orthorhombic PtRuVW [Pmmm]
functional: r²SCAN
interband imaginary permittivity ε″ at 3 eV: 25
interband imaginary permittivity ε″ at 5 eV: 11

Zr2CuZn6 [P-3m1]
functional: r²SCAN
interband imaginary permittivity ε″ at 3 eV: 13
interband imaginary permittivity ε″ at 5 eV: 9.6

orthorhombic AgIn6Y [Cmmm]
functional: r²SCAN
interband imaginary permittivity ε″ at 0.5 eV: 129
interband imaginary permittivity ε″ at 0.75 eV: 99
interband imaginary permittivity ε″ at 1 eV: 66
interband imaginary permittivity ε″ at 1.25 eV: 48
interband imaginary permittivity ε″ at 1.5 eV: 45
interband imaginary permittivity ε″ at 2 eV: 23

PdPtCu2 [R3m]
functional: r²SCAN
interband imaginary permittivity ε″ at 3 eV: 11
interband imaginary permittivity ε″ at 5 eV: 5.2

Ta2WMo2Si3 [Ibam]
functional: r²SCAN
interband imaginary permittivity ε″ at 0.5 eV: 69
interband imaginary permittivity ε″ at 0.75 eV: 66
interband imaginary permittivity ε″ at 1 eV: 61
interband imaginary permittivity ε″ at 1.25 eV: 42
interband imaginary permittivity ε″ at 1.5 eV: 34
interband imaginary permittivity ε″ at 2 eV: 23

orthorhombic Ir2Pt3Rh3 [Immm]
functional: r²SCAN
interband imaginary permittivity ε″ at 3 eV: 14
interband imaginary permittivity ε″ at 5 eV: 4.2

tetragonal InMg2Pt9 [P4/mmm]
functional: r²SCAN
interband imaginary permittivity ε″ at 0.5 eV: 60
interband imaginary permittivity ε″ at 0.75 eV: 35
interband imaginary permittivity ε″ at 1 eV: 32
interband imaginary permittivity ε″ at 1.25 eV: 36
interband imaginary permittivity ε″ at 1.5 eV: 30
interband imaginary permittivity ε″ at 2 eV: 33

V2Ni6Pd [C2/m]
functional: r²SCAN
interband imaginary permittivity ε″ at 0.5 eV: 70
interband imaginary permittivity ε″ at 0.75 eV: 57
interband imaginary permittivity ε″ at 1 eV: 53
interband imaginary permittivity ε″ at 1.25 eV: 52
interband imaginary permittivity ε″ at 1.5 eV: 53
interband imaginary permittivity ε″ at 2 eV: 53